Simulation summary

With MACE-MPA-0 (machine-learned potential), we obtain for a sheet of Sb₂Se₂Te (biaxially strained in plane by +3%) an elastic strain energy of 10.96 meV/atom and a mean in-plane 2D stress (positive = tensile) of 1.840 N/m.
With DFT (PBE), we obtain for HfTi2Si2 (space group I4/mmm) (+2.4% biaxial strain in the (110) plane, other dimensions held) (remark: doubtful) an elastic strain energy of 18.47 meV/atom.